Simulation summary

Fm-3m ScSe(100) on I-4 ZnAl2Te4(100) by r2SCAN+rVV10 => minimum distance across the interface d$_{min}$ 2.96 Å, interface dipole barrier -1.30 eV
MoSi$_{2}$(001)/Ba$_{3}$SiO$_{5}$(001) by r2SCAN+rVV10 with HSE06 band edges (remark: this method failed a lab check: a barrier's change between two metals on one substrate) => n-type Schottky barrier 2.77 eV, p-type Schottky barrier 2.17 eV
ScAl$_{3}$(110)/CuGaTe$_{2}$(110) stack by r2SCAN+rVV10 (remark: this method failed a lab check: work of separation) => ideal work of separation 1.54 J/m2
TiTc(100)/BaH$_{2}$(100) stack by r2SCAN+rVV10 => minimum distance across the interface d$_{min}$ 1.76 Å, interface dipole barrier 1.34 eV
Pm-3m PdCu3(100) on Pnma SrHfO3(010) by r2SCAN+rVV10 => minimum distance across the interface d$_{min}$ 2.00 Å, interface dipole barrier 1.30 eV
La$_{0.7}$Al$_{0.3}$O$_{0.91}$N$_{0.39}$ gate dielectric on single-layer MoTe$_{2}$ by DFT (r2SCAN) (remark: a learned potential made the glass; this method failed its lab check) => insulator mass density ρ 5.341 g cm⁻³, ion-clamped dielectric constant of the insulator 4.471
PdCoO$_{2}$(0001)/HfB$_{12}$(110) stack by r2SCAN+rVV10 => ideal work of separation 5.19 J/m2, minimum distance across the interface d$_{min}$ 2.03 Å, contact potential across the interface 0.01 eV
I41/amd ZrSiO4(100) on F-43m CdSe(110) by r2SCAN+rVV10 with HSE06 band edges => valence band offset of ZrSiO$_{4}$ with respect to CdSe -2.79 eV, conduction band offset of ZrSiO$_{4}$ with respect to CdSe 2.31 eV
HfB$_{2}$ on a β-Ga$_{2}$O$_{3}$(100) substrate by DFT (r2SCAN) => specific interfacial energy -1.62 J/m2
Au(111) on MgWO4(010) (wolframite structure) by r2SCAN+rVV10 with HSE06 band edges => n-type Schottky barrier 1.91 eV
LaScO$_{3}$(111)/Mo$_{2}$N(101) stack, which rearranged by r2SCAN+rVV10 (remark: this method missed its lab check) => ion-clamped dielectric constant of the film perpendicular to its plane 4.67
Ti$_{5}$Si$_{3}$(10$\bar{1}$1)/trigonal Si$_{3}$N$_{4}$(10$\bar{1}$0) stack by r2SCAN+rVV10 => minimum distance across the interface d$_{min}$ 1.94 Å, interface dipole barrier -0.61 eV
Ti$_{0.6}$Y$_{0.4}$O$_{1.8}$ gate dielectric on GaN by dielectric-dependent PBE0 (remark: a learned potential made the glass) => computed E$_{g}$ of the dielectric 5.088 eV
Fe$_{3}$Si(110)/Tb$_{2}$O$_{2}$Te(103) stack by r2SCAN+rVV10 => minimum distance across the interface d$_{min}$ 2.00 Å, interface dipole barrier 1.75 eV
Tm$_{0.8}$Y$_{0.2}$O$_{1.5}$ gate dielectric on GaN by DFT (r2SCAN) (remark: a learned potential made the glass) => insulator mass density ρ 8.178 g cm⁻³, ion-clamped dielectric constant of the insulator 3.770
NiAl(110)/cubic GaN(110) by r2SCAN+rVV10 with HSE06 band edges (remark: this method failed a lab check: a barrier's change between two metals on one substrate) => n-type Schottky barrier 1.07 eV, p-type Schottky barrier 1.94 eV